First-principles data

- ordered MoS₁.₅Se₀.₅, freestanding sheet: DFT (PBE) (remark: doubtful) ionization potential 6.00 eV